PBEsol (partly with r2SCAN force constants) + T-matrix and Boltzmann transport run on zinc-blende SiC, interstitial magnesium (Mg_{i}), charge state +2, free-carrier scattering neglected, defect concentration 1 × 10²⁰ cm⁻³ (remark: the same calculation in r2SCAN missed its lab check on dopants that give free carriers; the defect's scattering is probably a little low; may not be converged in the phonon mesh) finished: phonon thermal conductivity at 200 K = 411 W m⁻¹ K⁻¹, phonon thermal conductivity at 400 K = 191 W m⁻¹ K⁻¹, phonon thermal conductivity at 600 K = 129 W m⁻¹ K⁻¹